| crystal | symmetry | case | method | remark | result |
|---|---|---|---|---|---|
| niobium palladium phosphide (Nb₅Pd₄P₄) | I4/m, no. 87 | - | DFT-r2SCAN | - | Eliashberg coupling constant λ 0.43; share of the total EPC constant due to the three lowest-frequency phonon branches 16 %; superconducting Tc 0.51 K; Tc (anisotropic) 0.60 K; superconducting transition temperature from the McMillan formula 0.59 K; Tc (Allen-Dynes) 0.60 K |
| scandium titanium oxide (Sc₄Ti₃O₁₂) | P1, no. 1 | - | DFT-r2SCAN | signs depend on the cell's orientation | NLO coefficient d11 6.61 pm/V; NLO coefficient d12 2.50 pm/V; NLO coefficient d13 1.99 pm/V; NLO coefficient d16 -1.68 pm/V; NLO coefficient d31 0.97 pm/V; NLO coefficient d33 -0.50 pm/V |
| potassium hexahydro-closo-hexaborate (K₂B₆H₆) | Fm3̄m, no. 225 | hole carriers | r2SCAN+SOC | The holes are so heavy that they may hop rather than move in bands, which the calculation assumes | Seebeck coefficient at 900 K and a carrier concentration of 1e+18 cm⁻³ 885 uV/K; Seebeck coefficient at 900 K and a carrier concentration of 1e+19 cm⁻³ 687 uV/K; Seebeck coefficient at 900 K and a carrier concentration of 1e+20 cm⁻³ 488 uV/K; Seebeck coefficient at 900 K and a carrier concentration of 1e+21 cm⁻³ 289 uV/K |
| Ba₃As₂P | P6̄2m, no. 189 | hole carriers | r2SCAN+SOC | The undoped crystal's own electrons and holes change the coefficient by 10 μV/K or more up to 10¹⁸ per cm³ at 600 K and up to 10²⁰ at 900 K, and the second set's often at heavier doping and lower temperature too. Those values, of which some even have their sign reversed, hang on the gap, and on giving electrons and holes the same relaxation time. r2SCAN usually makes a gap too narrow. HSE06 gives these bands a gap of 0.91 eV | maximum power factor per unit relaxation time (PF/τ) at room temperature 6.6 ×10¹⁰ W/(m K² s); maximum power factor per unit relaxation time (PF/τ) at 600 K 17 ×10¹⁰ W/(m K² s); maximum power factor per unit relaxation time (PF/τ) at 900 K 22 ×10¹⁰ W/(m K² s) |
| magnesium phosphide (MgP) | P4₂/mnm, no. 136 | 600 K | DFT-r2SCAN | - | 3rd-order/2nd-order force ratio in percent for thermal displacements with classical statistics 28; four-phonon percentage of the total scattering rate of heat-carrying phonons 12; coherences' conductivity κC as a percentage of total lattice thermal conductivity 3 |
| Mg2CrV3O8 | R-3 | - | r2SCAN+U and HSE06 | - | εs 10.6 |
| ordered In₀.₅Ga₀.₅N | I4̄2d, no. 122 | - | DFT-r2SCAN | signs depend on the cell's orientation | piezoelectric matrix element d14 (strain-charge form) 4.4 pC/N; piezoelectric matrix element d36 (strain-charge form) 5.2 pC/N |
| perovskite barium zirconium sulfide | - | 300 K | r2SCAN+rVV10 | - | upper cut-off frequency enclosing 50% of the integrated spectral thermal conductivity κ(ω) for 100 nm grains 91 cm-1; upper cut-off frequency enclosing 90% of the integrated spectral thermal conductivity κ(ω) for 100 nm grains 177 cm-1 |